Simulation summary

| crystal | case | method | remark | result |
|---|---|---|---|---|
| cyclo[CCHCHCHCHCH]* on Mo(110) | - | rev-vdW-DF2 | - | Bader charge on the adsorbate (net) -1.41 e; adsorption-induced work function change at a coverage of one adsorbate per 1.12 nm² -0.63 eV; highest-frequency harmonic mode of the adsorbate 3055 cm^-1 |
| BF3 adsorbed on hydroxylated monoclinic HfO2(-111), with 2.3 terminal OH and 2.3 bridging OH per nm² | coverage 0.76 per nm², intact | r²SCAN+rVV10 | - | Bader charge on the adsorbate (net, positive for electron loss) -0.02 e; adsorption-induced vacuum level shift 0.45 eV |
| Ti(N(CH3)2)Cl2 adsorbed on Al-terminated γ-TiAl(110) | - | rev-vdW-DF2 | - | Bader charge on the adsorbate (net) -0.82 e; adsorption-induced work function change at a coverage of one adsorbate per 1.37 nm² -0.09 eV; highest-frequency harmonic mode of the adsorbate 3007 cm^-1 |
| CH3C(C)CCCH3 on Ru(10-11) | - | rev-vdW-DF2 | - | Bader charge on the adsorbate (net) -0.98 e; adsorption-induced work function change at a coverage of one adsorbate per 0.93 nm² -0.78 eV; highest-frequency harmonic mode of the adsorbate 3022 cm^-1 |
| H2S on clean C54-TiSi2(001) | coverage 0.64 × 10¹⁴ cm⁻², molecular state | r²SCAN+rVV10 | the thin slab distorts; the surface is metastable, as it has a lower form; at best metastable, as a reacted form is lower in r2SCAN+rVV10 | Bader charge on the adsorbate (net, positive for electron loss) -0.02 e; adsorbate-induced work function change -0.28 eV |
| Me2S adsorbed on α-cristobalite SiO2(101) with 4.9 single silanols per nm² | coverage 0.61 × 10¹⁴ cm⁻², molecular state | r²SCAN+rVV10 | - | Bader charge on the adsorbate (net, positive for electron loss) 0.07 e; adsorption-induced vacuum level shift -0.07 eV |
| Nb(CH2)(CH3)2Cl2 adsorbed on the Si-terminated NbSi2(10-12) surface | - | rev-vdW-DF2 | a bond is so stretched that an adsorbate may be little more than its pieces; some starts fell apart, so it may be short-lived | Bader charge on the adsorbate (net) -1.76 e; adsorption-induced work function change at a coverage of one adsorbate per 1.53 nm² -0.18 eV; highest-frequency harmonic mode of the adsorbate 3031 cm^-1 |
| NH2 adsorbed on Rh(111) precovered with 1.9 (Cp) per nm² | 1.57 nm² cell | rev-vdW-DF2 | - | Bader charge on the adsorbate (net) -0.27 e; change in work function due to adsorption -0.19 eV; highest-frequency harmonic mode of the adsorbate 3414 cm^-1 |
| HNEt2 adsorbed on bare anatase TiO2(101) | coverage 0.86 × 10¹⁴ cm⁻², molecular state | r²SCAN+rVV10 | - | Bader charge on the adsorbate (net, positive for electron loss) 0.12 e; adsorption-induced vacuum level shift -0.86 eV |
| SiH3/(2×2)-O/Ir(111) with a quarter monolayer of fcc-site O | coverage 0.98 × 10¹⁴ cm⁻², molecular state | r²SCAN+rVV10 | at best metastable, as a reacted form is lower in r2SCAN+rVV10 | Bader charge on the adsorbate (net, positive for electron loss) 0.52 e; adsorbate-induced work function change 0.06 eV; adsorbate magnetic moment, Hirshfeld spin analysis, magnitude 0.00 Bohr magnetons |
| TiI4/α-Al2O3(0001) (clean surface) | coverage 0.73 × 10¹⁴ cm⁻², molecular state | r²SCAN+rVV10 | partly dissociated, with a bond stretched by over 18%; at best metastable, as a reacted form is lower in r2SCAN+rVV10 | Bader charge on the adsorbate (net, positive for electron loss) -0.35 e; adsorption-induced vacuum level shift 0.49 eV |
| CH3CH2C/CoSi(100) with mixed Co/Si termination | - | rev-vdW-DF2 | - | Bader charge on the adsorbate (net) -1.50 e; adsorption-induced work function change at a coverage of one adsorbate per 1.17 nm² -0.42 eV; highest-frequency harmonic mode of the adsorbate 3025 cm^-1 |